DFT results

- bare W(110), reaction Hf(OtBu)4 → C16H35HfO4* + H* (by C-H scission; Hf(OtBu)4 = tetrakis(tert-butoxo)hafnium) at a full inhibitor layer of pyridine (bound by pyridine → C5H4N* + ½ H2; 4.7 per nm²), less one molecule per cell,, 1.48 nm² cell: r2SCAN+rVV10 (remark: not checked against measurements; the inhibitors move aside, over an unknown barrier) transition-state energy referenced to the reactants at infinite separation 0.06 eV, barrier height measured from the adsorbed state 1.46 eV, transition-state energy difference between the inhibited and uninhibited surfaces (inhibited − uninhibited, each at its best site) 2.97 eV, energy of the adsorbed products relative to the separated reactants -0.37 eV
- lutetium and niobium co-doped o-HfO₂ (Pbcn), dopant contents 6.25% Lu and 6.25% Nb of cation sites, fully relaxed Hf₂₈Lu₂Nb₂O₆₄ supercell, one special quasi-random structure: r²SCAN (remark: not checked against measurements) relative energy (polar Pca2_1 phase = 0) 17.8 meV per formula unit
- amorphous In-Ga-Zn oxide (In:Ga:Zn = 3:1:1), Zn atom (bonded to 4 O at 1.89 to 2.17 Å), defect-free, quenched sample 3: LAK on r2SCAN geometries (remark: such values missed their lab check; a learned potential made the glass) ⁶⁷Zn quadrupole coupling C_Q (eQV_zz/h) 33.1 MHz
- vitreous SiO₂, reaction Si-O + HCl → Si-Cl + H-O of one molecule with one Si-O bond, for one 1.62 Å Si–O bond chosen for its low-energy transition state, attacked Si coordinated by 4 O, leaving O by 2 Si, Si–O–Si angle 128°: r2SCAN+rVV10 (remark: this method missed its lab check on reaction energies; a learned potential made the glass) Δ_rE relative to the infinitely separated molecule and glass, negative if exoergic 0.57 eV
- gaseous LuH, name: lutetium monohydride: ωB97X-D3(BJ) Lu–H distance 1.913 angstrom
- single gold atom on the (111) face of platinum: r2SCAN+rVV10 (remark: the program warned about an electronic state) shortest interatomic distance to Pt at the top of the lowest hopping barrier 2.60 angstrom, height above the topmost atom of the clean surface at the saddle point of the lowest-barrier hop 2.08 angstrom, Bader charge at the transition state of the lowest-barrier hop 0.03 e, unsigned Hirshfeld spin moment of the adatom in the transition state for the easiest hop 0.00 Bohr magnetons
- ordered Hf₀.₅Zr₀.₅O₂ (#7), Ti-on-Hf substitution paired with a H interstitial defect, alloy with ordered site occupancies, energetically preferred defect structure taken separately for each charge: HSE (remark: the supercell may bias an open shell's anisotropy; not checked against measurements) slope of defect formation energy vs. (001) biaxial tensile strain, charge state -2, Fermi level at VBM -3 meV/%, dE_f/dε (uniaxial stress ∥ [100], tensile ε > 0, q = -2, E_F = E_VBM) 65 meV/%
- polar Pca2₁ Hf₀.₅Zr₀.₅O₂ containing Fe on 12.5% of cation sites together with compensating O-site vacancies on 3.12% of O sites, cell and ions relaxed to zero stress, single Hf₁₄Zr₁₄Fe₄O₆₂ SQS cell, single-domain state, 1 along the long axis, 3 along P measured from the fluorite phase: HSE (remark: not checked against measurements) 33 component of the piezoelectric stress tensor e -1.45 C/m2, 31 component of the piezoelectric stress tensor e -1.95 C/m2, 32 component of the piezoelectric stress tensor e -1.59 C/m2, 15 component of the piezoelectric stress tensor e -0.22 C/m2, 24 component of the piezoelectric stress tensor e 0.38 C/m2